| Crystal | Space group | Theory | Remark | Energy of mixing from GaP and AlP in the P63mc structure [meV/atom] |
|---|---|---|---|---|
| Al₂GaP₃ | Cmc2₁ | WC | doubtful: it includes the strain energy of another functional's geometry | 2.261 |
| Al₅GaP₆ | P31m | GGA-PBEsol | - | 1.331 |
| AlGa₂P₃ | Cmc2₁ | MACE-MPA-0 (machine-learned potential) | - | 3.209 |